DFT results

amorphous InGaZnO4 with a low mass density of 4.75 g cm⁻³, Zn atom (bonded to 4 O; 4.00 Å from the defect) at an O vacancy holding one H (charge -1; as H on metal; the missing O was bonded to 2 In and 1 Ga; nearest metals Ga at 1.9 Å, In at 2.0 Å, In at 3.1 Å, Zn at 3.1 Å and In at 3.8 Å)
functional: LAK on r²SCAN geometries
remark: such values missed their lab check; a learned potential made the glass; it may ionize in a larger cell; metals trap two of the electrons, and in HSE06 such forms are almost never as stable as charge +1
⁶⁷Zn quadrupolar coupling constant C_Q: -15.1 MHz